Simulation summary

crystal  space group  system  theory  remark  result
InGaZnO₄ (amorphous, quench rate = 270 K/ps)  -  O atom (neighbours Ga at 1.83 Å (which has 4 O), Zn at 1.96 Å (4 O), In at 2.13 Å (6 O)), quenched, defect-free, sample ID 1  HSE06 ΔSCF on r²SCAN geometries  not checked against measurements; a learned potential made the glass  core-level O 1s binding-energy shift (relative to its element's mean in the defect-free film) -0.07 eV
NEt3 adsorbed on bare TiN(100)  -  not dissociated, surface concentration 0.86E14 cm-2  r²SCAN+rVV10  -  deformation energy of the surface 0.09 eV; deformation energy of the adsorbate 0.22 eV; interaction energy of the deformed adsorbate and surface -1.47 eV; nonlocal dispersion term of the adsorption energy -0.63 eV
a parallel bilayer of H-MoTe2 in AbA BcB stacking  -  under a vertical pressure of 0.5 GPa, sites lettered from the bottom, anions in capitals  rev-vdW-DF2  not checked against measurements  valence band maximum relative to the vacuum above -5.031 eV; conduction band minimum relative to the vacuum above -4.082 eV
titanium aluminum carbide 312 MAX phase  -  -  PBEsol + Boltzmann transport  the same calculation in r2SCAN missed its lab check  electron mean free path at 295 K, as ρλ over the phonon-limited resistivity (along a) 12.4 nm; electron mean free path at 295 K, as ρλ over the phonon-limited resistivity (along c) 10.1 nm; current-weighted electron mean free path at 295 K (along a) 13.3 nm; current-weighted electron mean free path at 295 K (along c) 10.8 nm
the reaction CHC(CF2)O* → CHC(CF)O* + F* on Cu(111)  -  -  harmonic transition-state theory on rev-vdW-DF2  this method missed its lab check on barriers  log10 of the forward rate constant in s⁻¹ (200 °C) 7.7; log10 of the forward rate constant in s⁻¹ (300 °C) 8.6; log10 of the forward rate constant in s⁻¹ (400 °C) 9.3; log10 of the backward rate constant in s⁻¹ (300 °C, per site at unit coverages) 7.5
gas-phase ion-pair process e⁻ + SiF₂(OH)₂ → SiF₂(OH)⁺ + OH⁻ + e⁻  -  -  PBE0-D3(BJ)//ωB97X-D3(BJ)  not checked against measurements  thermochemical threshold energy at 0 K 12.44 eV
OH-terminated α-cristobalite SiO₂(101) bearing 4.9 single Si–OH groups per square nanometer  -  Sn atom (in C6H18N3Sn; bonded to 3 N, and to O of the surface) of the adsorbed product of the step O-H* + Sn(NMe2)4 → O-Sn(NMe2)3* + HNMe2, surface concentration Γ = 0.61 nm⁻²  r²SCAN ΔSCF on r²SCAN+rVV10 geometries  not checked against measurements; the product may have lower forms  core-level Sn 3d5/2 binding-energy shift (relative to Sn bonded to 4 N in gaseous Sn(NMe2)4) 1.34 eV; initial-state part of the Sn 3d5/2 shift (relative to Sn bonded to 4 N in gaseous Sn(NMe2)4) 1.78 eV; final-state (screening) part of the Sn 3d5/2 shift (relative to Sn bonded to 4 N in gaseous Sn(NMe2)4) -0.44 eV
reaction cyclo[C(CH(CH3)2)CHCH2C(CH3)CHCH]* → cymene* + H* on Ru(0001)  -  cymene: p-cymene  optB88-vdW//rev-vdW-DF2  the same calculation in rev-vdW-DF2 missed its lab check  activation barrier from the adsorbed reactant 0.48 eV
self-trapped holes (a peroxide at charge +2) in amorphous In-Ga oxide (In:Ga = 1:1)  -  on atoms within a few Å of an O site at the top of the valence band, originally bonded to In at 2.04 Å, In at 2.10 Å, In at 2.11 Å, Fermi level at the conduction band minimum, against the perfect film  HSE06 (relaxed in HSE06)  a learned potential made the glass; not checked against measurements, and a related check on crystals missed; one site in one model  formation energy (charge +2) 3.23 eV; formation energy (charge +1) 1.71 eV
bromellite (beryllium oxide)  -  vacancy on the O sublattice, charge state +2, free-carrier scattering neglected, defect concentration 1 × 10²⁰ cm⁻³, directionally averaged  HSE06 (partly with r²SCAN force constants) + T-matrix and Boltzmann transport  the same calculation in r2SCAN missed its lab check on dopants that give free carriers; the defect's scattering is probably a little low; a lower structure may have been missed; this charge state may not be the stable one  lattice thermal conductivity at 200 K 251 W/(m K); lattice thermal conductivity at 400 K 134 W/(m K); lattice thermal conductivity at 600 K 97.3 W/(m K)
(100)-oriented δ-ZnCl₂ surface  -  reaction Zn(acac)* + Cl* + Hacac(g) → Zn(acac)2* + HCl(g) at a top Zn atom (originally bonded to 4 Cl), A = 1.82 nm² per surface cell  rev-vdW-DF2//r²SCAN+rVV10  not checked against measurements  reaction energy of the ligand's uptake 0.71 eV
beta-silicon nitride  -  S substitutional on N, 3-fold Si-coordinated N site, mean distance 1.74 Å, total magnetic moment 1 μB for q = -2 and 0 μB for q = -3, metastable configuration for q = -3  DFT-r2SCAN  it has rearranged away from the named sites; one charge is never the lowest (negative U); such values missed their lab check  emission width at 0 K (hole capture at charge -3) 0.54 eV
SiH on tetragonal WSi₂(112) with Si termination  -  -  rev-vdW-DF2  -  net Bader charge on the adsorbate 0.05 e; work function change on adsorption (one adsorbate per 1.24 nm²) -0.15 eV; highest harmonic wavenumber of the adsorbate 2113 cm-1
monoclinic Hf₀.₅Zr₀.₅O₂, space group P21/c, with Ti substituted on 6.25% of the cation sublattice  -  polar-phase (111) in-plane lattice, ε∥ = +1%, this phase in its lowest-energy epitaxial orientation, single quasirandom Hf₁₅Zr₁₅Ti₂O₆₄ supercell  DFT (LDA)  not checked against measurements  shortest edge of the pseudocubic cell 4.865 Å; middle edge of the pseudocubic cell 5.015 Å; longest edge of the pseudocubic cell 5.239 Å
gas-phase dissociative ionization e⁻ + GaMe(OMe) → GaMe + OCH3⁺ (rearranged) + 2 e⁻  -  -  PBE0-D3(BJ)//ωB97X-D3(BJ)  not checked against measurements  thermochemical threshold energy at 0 K 9.60 eV
metathesis reaction GeCl₄ + SiH(CH₃)₃ → GeHCl₃ + SiCl(CH₃)₃ in the gas phase  -  -  r²SCAN-D4//ωB97X-D3(BJ)  not checked against measurements  activation enthalpy at 298 K (from separated reactants, singlet path) 131.0 kJ/mol
a-In-Ga-O (cation ratio In:Ga = 3:1)  -  O atom (bonded to 4 In at 2.10 to 2.45 Å), quenched, defect-free, sample ID 4  HSE06 on r²SCAN geometries  such values missed their lab check; a learned potential made the glass  quadrupole coupling C_Q of ¹⁷O 4.80 MHz
freestanding (100)-oriented ZrO₂ thin film 6 cation layers thick, cut from the ferroelectric orthorhombic Pca2_1 phase  -  c is the polar axis, 3 O exchanged for 2 N, 1× per 26 Å² on each surface  HSE06 on r²SCAN+rVV10 geometries  not checked against measurements; the k-mesh can miss a band edge  electron affinity (from the bulk band edge, face with the higher vacuum level) 2.79 eV; electron affinity (from the bulk band edge, face with the lower vacuum level) 2.75 eV
wurtzite gallium nitride  P6₃mc, hexagonal  F substitutional on N, charge state +2, free-carrier scattering neglected, defect concentration 1 × 10²⁰ cm⁻³  PBEsol (partly with r²SCAN force constants) + T-matrix and Boltzmann transport  the same calculation in r2SCAN missed its lab check on dopants that give free carriers  mean phonon-defect scattering rate from the mass change alone (1 THz) 0.00024 ns⁻¹; mean phonon-defect scattering rate from the mass change alone (1.5 THz) 0.0012 ns⁻¹; mean phonon-defect scattering rate from the mass change alone (2 THz) 0.0038 ns⁻¹; mean phonon-defect scattering rate from the mass change alone (3 THz) 0.020 ns⁻¹; mean phonon-defect scattering rate from the mass change alone (4 THz) 0.084 ns⁻¹; mean phonon-defect scattering rate from the mass change alone (6 THz) 0.099 ns⁻¹
rutile TiO₂ with 1 Mg_Ti and 1 V_O per 8-f.u. cell  -  (110) film commensurately strained to a RuO₂ substrate, minimum-energy configuration among those examined, P1, ideal rutile axes ordered a ≤ b  r²SCAN+rVV10  not checked against measurements; for one orientation of the dopants  lattice constant a 4.503 Å; lattice constant b 4.507 Å; lattice constant c 3.106 Å; volume per formula unit 31.49 Å³; largest deviation of a cell angle from 90° 2.4 degrees
zinc sulfide (ZnS)  F-43m, cubic  Shockley partial with its Burgers vector at 90° to the dislocation line, Burgers vector b = 1/6⟨112⟩, ξ = ⟨110⟩, glide on (111), lowest-energy core configuration among those tried, dipole supercell, d_core–core = 18 Å  DFT-r2SCAN  not checked against measurements  smallest bond angle (at the S core) 97 degrees; largest bond angle (at the S core) 120 degrees; lowest change in an atom's Voronoi volume from the bulk (at the S core) -3.1 %; highest change in an atom's Voronoi volume from the bulk (at the S core) 8.0 %
reaction Ta((CH3)3CN)(N(CH3)2)3(g) + 2 SiH2I2(g) → TaSi2(s) + CH3C(CH2)CH3(g) + 2 CH3NCH2(g) + 2 HCN(g) + 7/2 H2(g) + 4 HI(g)  -  -  ωB97M-V with measured sublimation enthalpies and rev-vdW-DF2's formation energy of the solid  this method missed its lab check  reaction enthalpy at 298 K 7.60 eV
gaseous RuO2(OH)⁻  -  singlet, anion of: hydroxodioxoruthenium  PBE0-D3(BJ)//ωB97X-D3(BJ)  -  electronic energy of the triplet relative to the singlet 0.29 eV
a-In-Zn-O (cation ratio In:Zn = 1:1)  -  In atom (bonded to 6 O; to 5 O without the defect; 2.87 Å from the defect) at an O vacancy holding two H (charge +2; as one H on metal and a hydroxyl; the missing O was bonded to 4 In; nearest metals In at 2.0 Å, In at 2.1 Å, In at 2.4 Å, In at 2.6 Å and In at 3.5 Å)  DFT-r2SCAN  such values missed their lab check, which had only other elements; a learned potential made the glass  quadrupole coupling C_Q of ¹¹⁵In -141 MHz; field-gradient asymmetry η 0.66